1. ordered TlCl0.25Br0.75 (Cmmm): PBE (remark: doubtful) hole mass (harmonic mean over directions) 0.425 m_e
2. LuScTa2O8 (P2): PBEsol (remark: doubtful) hole mass (harmonic mean over directions) 2.901 m_e
3. GaP (R-3m), -2.4% biaxial strain in the (10-10) plane: PBE hole mass (harmonic mean over directions) 0.221 m_e, energy relative to the unstrained cell 13.45 meV/atom, mean in-plane stress, positive in tension -4.284 GPa [measured: unstrained GaP (F-43m): hole mass 0.67 m_e (300 K)]
4. Ba2TiSnO6 (Amm2): WC (remark: doubtful) hole mass (harmonic mean over directions) 1.086 m_e
5. HfPN3 (Amm2): PBEsol (remark: doubtful) hole mass (harmonic mean over directions) 0.874 m_e
6. Li8HfO6 (R-3), +2% biaxial strain in the (0001) plane, other dimensions held: PBEsol hole mass (harmonic mean over directions) 1.213 m_e, energy relative to the unstrained cell 5.204 meV/atom, mean in-plane stress, positive in tension 4.460 GPa
7. YScO3 (yttrium scandate) (R-3c): PBE hole mass (harmonic mean over directions) 0.772 m_e
8. Sc3InAl2N6 (Cm), +0.75% biaxial strain in the (001) plane: LDA (remark: doubtful) hole mass (harmonic mean over directions) 0.608 m_e